Computed values

## Mo-site Fe paired with a neighbouring Te vacancy in free-standing ML 2H-MoTe$_2$
HSE06 results
remark: such sites, shapes and spins missed their lab check
shortest Fe–Te bond length, charge state +1: 2.59 Å
Bader charge of the Fe atom in charge state +1: 0.48 e
shortest Fe–Te bond length, charge state 0: 2.58 Å
Bader charge of the Fe atom in charge state 0: 0.48 e
shortest Fe–Te bond length, charge state -1: 2.56 Å
Bader charge of the Fe atom in charge state -1: 0.50 e